Computed values

HSE06 on r2SCAN geometries gives an O atom (bonded to 3 In at 2.07 to 2.16 Å) in amorphous InGaZnO4 of low density (4.75 g/cm³) (defect-free, quenched sample 8) (remark: such values missed their lab check; a learned potential made the glass) a C_Q(¹⁷O) of 4.23 MHz.